compound & symmetry & case & functional & remark & surface energy σ [J/m2] \\
\hline
Pt$_{3}$Pd$_{2}$Zn$_{4}$(10$\bar{1}$1) slab & P$\bar{3}$m1 & 10.1 Å thick layer & PBEsol & - & 1.7 \\
Ta$_{2}$NbMo$_{3}$(110) slab & P4/mmm & 4.5 Å thick layer & HSE06 & doubtful: it includes the strain energy of another functional's geometry & 3.0 \\
C54 RuAl$_{2}$(010) slab & - & 10.0 Å thick layer & r2SCAN & - & 2.6 \\
CrMnAl$_{2}$(110) slab & P4mm & 6.1 Å thick layer & HSE06 & doubtful: it includes the strain energy of another functional's geometry & 1.9 \\
CoAsO$_{4}$(110) slab & Imma & 8.0 Å thick layer & PBEsol & - & 1.0 \\
fluorite-type AuGa$_{2}$(111) slab & - & 3.5 Å thick layer & LDA & doubtful: it includes the strain energy of another functional's geometry & 0.7 \\
ScHfNi & Pnma & (001) surface, 15.3 Å film & PET-OMat-S (machine-learned potential) & - & 1.5 \\
Mg$_{4}$PdAl(100) slab & I422 & 6.7 Å thick layer & EAM (force field) & - & 0.6 \\
Na$_{5}$H$_{4}$F(100) slab & C2/m & 9.7 Å thick layer & PBEsol & - & 0.7 \\
Fe$_{3}$CoPt$_{4}$(110) slab & P4/mmm & 7.6 Å thick layer & EAM (force field) & - & 2.6 \\
AuAgBiSe$_{3}$(010) slab & P2$_{1}$/m & 6.1 Å thick layer & vdW-DF & doubtful: it includes the strain energy of another functional's geometry & 0.3 \\
Y6In2C & Fm-3m & (111) surface, 22.4 Å film & optB88-vdW & doubtful: it includes the strain energy of another functional's geometry & 1.1 \\
LaTiGe & P4/nmm & (100) surface, 10.3 Å film & MACE-MPA-0 (machine-learned potential) & - & 1.2 \\
LaPdGa(10$\bar{1}$0) slab & P$\bar{6}$2m & 12.4 Å thick layer & HSE06 & doubtful: it includes the strain energy of another functional's geometry & 1.1 \\
AuCuF6 & P21/c & (010) surface, 11.0 Å film & vdW-DF2 & doubtful: it includes the strain energy of another functional's geometry & 0.5 \\
PdNiCu(110) slab & I4mm & 7.5 Å thick layer & vdW-DF-cx & doubtful: it includes the strain energy of another functional's geometry & 2.3 \\
Sc3O & R-3c & (10-10) surface, 4.8 Å film & LDA & doubtful: it includes the strain energy of another functional's geometry & 1.5 \\
Ca2MgNi2 & Immm & (100) surface, 12.4 Å film & WC & - & 1.2 \\
Mg$_{5}$STe$_{4}$(100) slab & I$\bar{4}$m2 & 4.5 Å thick layer & optB86b-vdW & doubtful: it includes the strain energy of another functional's geometry & 0.4 \\
Au3In2Bi2 & C2/m & (110) surface, 12.2 Å film & optB88-vdW & doubtful: it includes the strain energy of another functional's geometry & 0.6 \\
TiPdSi(001) slab & Pnma & 11.0 Å thick layer & PBEsol & - & 2.5 \\
BaSe$_{3}$ (barium triselenide) & Cmcm & (001) face, 14.6 Å thick layer & HSE06 & - & 0.2 \\
CoSn$_{4}$(010) slab & Ccce & 5.7 Å thick layer & HSE06 & doubtful: it includes the strain energy of another functional's geometry & 0.6 \\
RuPt$_{2}$Al$_{4}$(10$\bar{1}$1) slab & R$\bar{3}$m & 10.8 Å thick layer & r2SCAN & - & 1.9 \\
RuRh2Pt & I-4m2 & (100) surface, 9.5 Å film & vdW-DF-cx & doubtful: it includes the strain energy of another functional's geometry & 3.0 \\
AuSn$_{5}$P$_{4}$(100) slab & I4/mmm & 5.9 Å thick layer & HSE06 & doubtful: it includes the strain energy of another functional's geometry & 0.6 \\
TiCuAl2 & R-3m & (11-20) surface, 7.1 Å film & PBEsol & - & 1.4 \\
LaCoAl(010) slab & C2/m & 4.4 Å thick layer & SevenNet-0 (machine-learned potential) & - & 1.1 \\
Ba$_{8}$Ca(001) slab & I4/mmm & 9.4 Å thick layer & HISS & doubtful: it includes the strain energy of another functional's geometry & 0.3 \\
Cd$_{4}$HgSe$_{5}$(100) slab & I$\bar{4}$m2 & 8.6 Å thick layer & mBEEF & doubtful: it includes the strain energy of another functional's geometry & 0.3 \\
In$_{4}$GaN$_{5}$(100) slab & Imm2 & 5.2 Å thick layer & HSE06 & - & 1.5 \\
FeCo5Ga6 & Immm & (001) surface, 12.0 Å film & MACE-MPA-0 (machine-learned potential) & - & 1.5 \\